DFT results

formula  symmetry  method  cell volume per atom [Å³/atom]
C1 N3 Nb4  Cmm2  PET-OMat-S (machine-learned potential)  11.3